First-principles data

crystal & symmetry & system & method & remark & highest zone-center phonon frequency [cm-1] \\
\hline
AuPd4 & R-3m & - & EAM (force field) & without LO-TO splitting & 202 \\
UPt₂P₂ & P4/nmm & - & MACE-MPA-0 (machine-learned potential) & without LO-TO splitting & 318 \\
Ag5Au2 & I4/mmm & - & EAM (force field) & without LO-TO splitting & 166 \\
V$_{2}$Zr$_{2}$C$_{3}$N & R$\bar{3}$m & - & DFT-PBEsol & without LO-TO splitting & 671 \\
CdKRbTe & F$\bar{4}$3m & - & DFT-HSE06 & without LO-TO splitting & 95 \\
ZnSrC$_{2}$O$_{6}$ & R$\bar{3}$ & - & DFT-PBEsol & without LO-TO splitting & 1403 \\
CuMoTi$_{6}$ & Pmmm & - & DFT-PBEsol & without LO-TO splitting & 272 \\
CoTa$_{3}$ & Cmcm & - & PET-OMat-S (machine-learned potential) & without LO-TO splitting & 195 \\
KAsS$_{3}$ & Immm & - & PET-MAD-S 1.6 (machine-learned potential) & without LO-TO splitting & 490 \\
cadmium pyroniobate & C2/m & - & MACE-MPA-0 (machine-learned potential) & without LO-TO splitting & 737 \\
Fe7Ni2 & P-3m1 & - & rVV10 & without LO-TO splitting & 268 \\
InAlS3 & R3c & -1% biaxial strain in the (0001) plane & DFT-PBEsol & without LO-TO splitting & 375 \\
AlIn$_{2}$As$_{3}$ & I4/mmm & - & PET-MAD-S 1.6 (machine-learned potential) & without LO-TO splitting & 238 \\
Pt$_{2}$CoIrSc$_{4}$ & R$\bar{3}$m & - & MACE-MPA-0 (machine-learned potential) & without LO-TO splitting & 249 \\
Au$_{2}$RbPSe$_{4}$ & I222 & - & DFT-PBEsol & without LO-TO splitting & 409 \\
InCd$_{2}$Rh$_{3}$ & P4/mmm & - & DFT-PBEsol & without LO-TO splitting & 197 \\
Mo$_{3}$TaO$_{8}$ & R$\bar{3}$ & - & DFT-PBEsol & without LO-TO splitting & 666 \\
V2MoSn & Ama2 & - & SevenNet-0 (machine-learned potential) & without LO-TO splitting & 241 \\
Mn4GaC2As & P-6m2 & - & MACE-MPA-0 (machine-learned potential) & without LO-TO splitting & 444 \\
ordered Mg$_{3}$In$_{0.5}$Al$_{0.5}$ & P4/mmm & - & PET-OMAD-S (machine-learned potential) & without LO-TO splitting & 252 \\
C$_{28}$H$_{30}$O$_{2}$S$_{2}$ & P$\bar{1}$ & under an applied pressure of 2 GPa & rVV10 & doubtful: the cell isn't fully relaxed; without LO-TO splitting & 3136 \\
BiBa$_{2}$AsO$_{2}$Te$_{3}$ & Cm & - & MACE-MPA-0 (machine-learned potential) & without LO-TO splitting & 663 \\
SnHfSr$_{2}$O$_{6}$ & C2/m & - & MACE-MPA-0 (machine-learned potential) & without LO-TO splitting & 734 \\
Cr8Pt & I4/mmm & - & DFT-PBEsol & without LO-TO splitting & 382 \\
InNb$_{3}$C & Cmcm & - & PET-OMat-S (machine-learned potential) & without LO-TO splitting & 650 \\
Cd3Pb2Se4Te & R3m & - & DFT-PBEsol & without LO-TO splitting & 184 \\
GaAlPAs & Pmm2 & -3% biaxial strain in the (001) plane & DFT-PBEsol & without LO-TO splitting & 434 \\
RbKNaP & P63mc & - & DFT (LDA) & without LO-TO splitting & 187 \\
In2BiS & P4/mmm & - & HISS & without LO-TO splitting & 159 \\
FeV$_{3}$Sc$_{2}$ & P6$_{3}$/mmc & - & DFT-PBEsol & without LO-TO splitting & 297 \\
NiHf$_{3}$O & Cmcm & - & DFT-PBEsol & without LO-TO splitting & 433 \\
Al$_{5}$PdY & P4/mmm & - & PET-OMAD-S (machine-learned potential) & without LO-TO splitting & 325 \\